First-principles data

Q: What does r2SCAN give for orthorhombic scandium rhodium oxide (ScRhO3) in Pnma?
A: The D_calc is 6.27 g cm⁻³, the signed distance to the hull of all other phases (positive above) is 22 meV atom⁻¹ and the atomisation energy per atom is 5.95 eV/atom.

Q: What does r2SCAN give for tetragonal lead tin oxide (PbSn2O4) in P4_2/mbc?
A: The cell volume per atom is 17.9 Å³/atom.

Task: estimate the HSEsol result for monoclinic zinc aluminum selenide (Zn2Al2Se5) in P2_1.
Answer: calculated electronic band gap 2.88 eV

Task: estimate the r2SCAN result for the (10-11) surface of SrSn2Bi in R-3m.
Answer: work function 3.24 eV

Q: What does r2SCAN+rVV10 give for the (110) face of cubic iridium arsenide (Ir2As) in Fm-3m?
A: The work function is 4.99 eV.

Q: What does r2SCAN give for monoclinic manganese chromium oxide (MnCr3O6) in P2_1?
A: The cell volume per atom is 9.7 Å³/atom.

Q: What does HSE06 with spin-orbit coupling where it matters, over all directions give for monoclinic indium disilicate in C2/m?
A: The conduction-band effective mass is 0.39 m_0.

Q: What does r2SCAN give for a neutral vacant nitrogen site in monoclinic titanium tantalum tungsten nitride (Ti8TaW11N20) in Pm?
A: The net moment change per monovacancy (ΔM_vac) is 0.00 μB.

Task: estimate the r2SCAN result for monoclinic barium iridium oxide (Ba2IrO4) in C2.
Answer: cell volume per atom 16.1 Å³/atom

Q: What does r2SCAN+rVV10 give for rhombohedral GdHg8Zn7PSe8S7 in R3m (remark: the magnetic order is undecided)?
A: The maximum local moment m_max is 6.99 μB, the μ0M is 0.10 T and the energy gain of the FM state over the most stable alternative spin configuration is -1 meV per magnetic atom.

Q: What does r2SCAN give for Na2Si6O13 in C2/c?
A: The formation energy from the elements is -2.89 eV/atom.

Q: What does HSE06 give for monoclinic NaSr5GeSe5 in P2?
A: The calculated direct band gap is 0.81 eV and the calculated electronic band gap Eg with SOC included is 0.46 eV.

Task: estimate the a learned potential, on a structure that the potential relaxed and DFT didn't result for tetragonal ZrTiBeGe3Se in P4/nmm.
Answer: MLIP-relaxed volume (no DFT relaxation) 16.03 Å³/atom, MLIP formation energy (MLIP-relaxed structure, no DFT relaxation) -0.677 eV/atom and MLIP energy above competing phases (MLIP-relaxed structure, no DFT relaxation) 79 meV atom⁻¹

Task: estimate the r2SCAN result for a neutral vacant oxygen site in monoclinic SiTeO5 in C2/c.
Answer: net moment change per monovacancy (ΔM_vac) 0.00 μB

Q: What does r2SCAN give for a (910)-oriented monoclinic Zn5O4F2 surface in Cm (remark: may be polar)?
A: The surface energy per unit area is 0.68 J/m2.

Task: estimate the DD-r2SCANH with spin-orbit coupling result for rhombohedral calcium zinc oxide (Ca4ZnO5) in R-3m.
Answer: calculated electronic band gap 6.17 eV

Task: estimate the HSE06 result for monoclinic tungsten selenide (W3Se10) in C2.
Answer: calculated electronic band gap 1.87 eV

Q: What does r2SCAN give for a (110)-oriented cubic intermetallic VFeSn surface in F-43m?
A: The surface energy per unit area is 1.62 J/m2.

Task: estimate the r2SCAN+U result for trigonal MnAs2O6 in P-31m.
Answer: modulus of elasticity in shear 76 GPa and elastic modulus 196 GPa

Q: What does r2SCAN+rVV10 give for LaReO4(CO3) in P21?
A: The D_calc is 5.04 g cm⁻³, the signed distance to the hull of all other phases (positive above) is -49 meV atom⁻¹ and the atomisation energy per atom is 6.29 eV/atom.

Task: estimate the r2SCAN+rVV10 result for alpha-silver metavanadate in C2/c (remark: with most of the surface rearranged).
Answer: degree of elongation of the equilibrium particle shape 1.25, flatness of the Wulff polyhedron 1.13, surface area fraction of the dominant form on the equilibrium crystal shape 26 %, average surface energy of the equilibrium crystal shape 0.59 J/m2, 5 nm particle formation energy -1.794 eV/atom and sphericity (Wulff construction) 0.92

Task: estimate the r2SCAN result for trigonal Hf8Ti20Nb4CuC20S16 in P3m1.
Answer: formation energy from the elements -1.24 eV/atom

Q: What does r2SCAN give for Ni2O3 in R-3?
A: The maximum local moment m_max is 1.47 μB, the μ0M is 0.00 T and the energy gain of the FM state over the most stable alternative spin configuration is -19.2 meV per magnetic atom.

Task: estimate the RPBE result for the (010) face of orthorhombic strontium niobium oxide (Sr3Nb4O12) in Pmma.
Answer: H adsorption energy (RPBE) -0.18 eV